Computed values

The ligand transfer F* + CCl4 → Cl* + CFCl3, which hands Cl to a top Zn atom (originally bonded to 4 F and 1 O) on fluorinated wurtzite ZnO (101̄0) surface with an F coverage of 11.9 nm⁻² (surface unit cell of 1.34 nm²) was studied in RPBE//r2SCAN+rVV10 (remark: r2SCAN+rVV10 missed its lab check on barriers; a higher saddle may lie on the way; the surface is metastable, as it has a lower form), where its reverse barrier (from the adsorbed products) equals 0.62 eV.
Within HISS, interstitial O in amorphous Ga-Zn oxide (Ga:Zn = 1:2) (at a site where it rests at charge 0 as a peroxide ion, with O bonded to Ga at 1.97 Å, Zn at 2.29 Å, and O bonded to Zn at 2.05 Å, Ga at 2.11 Å, Zn at 2.21 Å) (remark: a learned potential made the glass; not checked against measurements, and a related check on crystals missed; one site in one model) is found to have a transition level below conduction band (0/-2) of 1.60 eV and a transition level above valence band (0/-2) of 2.10 eV.
Within optB88-vdW//rev-vdW-DF2, MoO₂Br₂* dissociation to MoOBr₂* + O* on Al/Mo(110) with 14.3 Al atoms/nm² (1.12 nm² surface supercell) (remark: the same calculation in rev-vdW-DF2 missed its lab check on clean surfaces' barriers; the barrier may be far too high, as the top wasn't joined to the reactant; no saddle, as the path falls straight to the products) is found to have an energy of the proposed path's top relative to the gas-phase reactant of -3.59 eV.
Within DD-r2SCAN, Tc replacing In in bixbyite indium sesquioxide (Ia3̄) (6-fold O-coordinated In site, mean distance 2.19 Å, total magnetic moment 2 μB for q = +2 and 3 μB for q = +1, metastable configuration for q = +1) is found to have a transition level above valence band (+2/+1) of 1.88 eV and a transition level below conduction band (+2/+1) of 1.63 eV.
A Zn–Ca defect pair (Zn(Al)–Ca(Al)) in 2H-aluminium nitride (minimum-energy configuration at every charge state) was studied in HSE06 hybrid DFT (remark: the spin is unsure; not checked against measurements), where its change in formation energy at a hydrostatic volume change of -1.5% (charge +1, Fermi level at the valence band top) equals 317 meV, its change in formation energy at a hydrostatic volume change of +1.5% (charge +1, Fermi level at the valence band top) equals -313 meV, its change in formation energy at -2% biaxial strain in the (001) plane (charge +1, Fermi level at the valence band top) equals 548 meV, its change in formation energy at +2% biaxial strain in the (001) plane (charge +1, Fermi level at the valence band top) equals -623 meV, its change in formation energy at -1% strain under uniaxial stress along [100] in the most favourable orientation (charge +1, Fermi level at the valence band top) equals 92 meV and its change in formation energy at +1% strain under uniaxial stress along [100] in the most favourable orientation (charge +1, Fermi level at the valence band top) equals -110 meV.
Within rev-vdW-DF2, the reaction Al(EtCp)(CH3)2* → Al(CH3)2* + (EtCp)* on Al/Ru-terminated RuAl(110) (remark: this method missed its lab check; further bonds break past the saddle) is found to have an energy of the transition state relative to the gas-phase reactant of -3.02 eV.
The etch step (*Ge)GeBr3 + HCl(g) → *GeH + GeBr3Cl(g) (HCl breaking the last Ge-Ge back bond; once the site has reacted with 2 Br2) on germanium (100) surface in the 2×1 reconstruction with one bromine atom at each end of every dimer (1.28 nm² supercell) was studied in rev-vdW-DF2//r2SCAN+rVV10 (remark: not checked against measurements; includes the strain of a crowded layer), where its adsorption energy before reaction (negative if bound) equals -0.18 eV.
Within PBEsol on HSE06 geometries, a Ta–Ca defect pair (Ta(Zr)–Ca(Zr)) in monoclinic zirconium oxide (P2₁/c) (charge 0, spin 1/2, about C1 symmetry, nucleus: Ca with 7 O at 2.25 to 2.41 Å, part of the defect, 2.28 Å from the atom with the most spin) (remark: this charge is never the stable one) is found to have a quadrupole coupling eQVzz/h of ⁴³Ca of 1.51 MHz and a net spin on the atom (in its Voronoi cell) of -0.002 electrons.
A Ga–C defect pair (Ga(Al)–C(O)) in α-aluminium oxide (charge +2, atom: Ga with 5 O at 1.92 to 2.12 Å and 1 C at 1.98 Å, part of the defect) was studied in r2SCAN meta-GGA, where its Bader charge of Ga (ground state) equals 1.83 e.
Within r2SCAN+rVV10, the reaction O-H* + GeCl4 + NMe3 → O-GeCl3* + NMe3·HCl (first ligand exchange) on (101) surface of α-cristobalite SiO₂ with 4.9 Q³ silanols per nm² (1.63 nm² surface cell) is found to have a length of the new Ge-O bond in the product of 1.73 Å.
Within RPBE on r2SCAN+rVV10 geometries, a shorted capacitor of polar (Pca21) HfO2 (001) between IrAl(110) electrodes (8 cation planes thick, CsCl-type IrAl strained to fit the film, abrupt single-domain model, polarization counted from cubic fluorite, polarized from bottom to top, with one O moved from the film's outermost layer into the electrode at the bottom interface, one per 79 Å², neutral cell) (remark: the same calculation in r2SCAN+rVV10 missed its lab check) is found to have an energy to move that O into the electrode of 3.69 eV.
Al(C₂H₅)₃_ad on the RhAl(110) facet terminated by both Al and Rh and already bearing Cl adatoms at an areal density of 5.9 nm⁻² (1.01 nm² surface supercell) was studied in RPBE//rev-vdW-DF2 (remark: the same calculation in rev-vdW-DF2 missed its lab check on clean surfaces; the layer rearranges into a higher form than its reference, and a lower one may exist; it may split as it lands), where its adsorption energy (negative if bound) equals 0.75 eV.